crystal  symmetry  theory  result
tetragonal Ca2Rh5Ga2Ge  P4/mbm, tetragonal  r2SCAN  nearest-neighbour bond length d(Rh–Ga) 2.45 Å; nearest-neighbour bond length d(Rh–Ge) 2.60 Å; nearest-neighbour bond length d(Ca–Ga) 2.85 Å
monoclinic La4RuZn2  C2/m, monoclinic  r2SCAN  nearest-neighbour Zn–Zn distance 2.66 Å; nearest-neighbour bond length d(La–Ru) 2.69 Å
rhombohedral Hf3O  R32, rhombohedral  r2SCAN  nearest-neighbour bond length d(Hf–O) 2.24 Å
La4ScS7  Cm  r²SCAN+rVV10  nearest-neighbour bond length d(Sc–S) 2.57 Å; nearest-neighbour bond length d(La–S) 2.77 Å
monoclinic Ag5Zn2F12  C2/m, monoclinic  r2SCAN  nearest-neighbour bond length d(Zn–F) 1.99 Å; nearest-neighbour bond length d(Ag–F) 2.13 Å
monoclinic CaYSc2Se4  P2/m, monoclinic  r2SCAN  nearest-neighbour bond length d(Sc–Se) 2.76 Å; nearest-neighbour bond length d(Y–Se) 2.87 Å; nearest-neighbour bond length d(Ca–Se) 2.88 Å
monoclinic Be2CoBr6  C2/c, monoclinic  r²SCAN+U+rVV10  nearest-neighbour bond length d(Be–Br) 2.18 Å; nearest-neighbour bond length d(Co–Br) 2.42 Å
Fr2NiF4  I4/mmm  r²SCAN+U  nearest-neighbour bond length d(Ni–F) 1.97 Å; nearest-neighbour bond length d(Fr–F) 3.02 Å
orthorhombic Co3Si  Pnma, orthorhombic  r2SCAN  nearest-neighbour bond length d(Co–Si) 2.29 Å
monoclinic BaAu4In  C2/m, monoclinic  r2SCAN  nearest-neighbour bond length d(Au–In) 2.72 Å; nearest-neighbour Au–Au distance 2.78 Å; nearest-neighbour bond length d(Ba–Au) 3.24 Å
TaFe2Pd8  C2/m  r2SCAN  nearest-neighbour bond length d(Fe–Pd) 2.60 Å; nearest-neighbour bond length d(Ta–Pd) 2.70 Å
trigonal Sr2EuSe3  P-3m1, trigonal  r²SCAN+rVV10  nearest-neighbour bond length d(Eu–Se) 3.07 Å; nearest-neighbour bond length d(Sr–Se) 3.11 Å
HfCr4Al  F-43m  r2SCAN  nearest-neighbour Cr–Cr distance 2.52 Å; nearest-neighbour bond length d(Cr–Al) 2.97 Å; nearest-neighbour bond length d(Hf–Cr) 2.97 Å
monoclinic Tl3Mn2Se4  C2/c, monoclinic  r²SCAN+rVV10  nearest-neighbour bond length d(Mn–Se) 2.46 Å; nearest-neighbour bond length d(Tl–Se) 3.19 Å
monoclinic RbMnHP3O10  C2/c, monoclinic  r²SCAN+U  nearest-neighbour bond length d(H–O) 1.19 Å; nearest-neighbour bond length d(P–O) 1.49 Å; nearest-neighbour bond length d(Mn–O) 1.92 Å; nearest-neighbour bond length d(Rb–O) 2.94 Å
TmCoIn5  P4/mmm  r2SCAN  nearest-neighbour bond length d(Co–In) 2.68 Å; nearest-neighbour In–In distance 2.87 Å; nearest-neighbour bond length d(Tm–In) 3.20 Å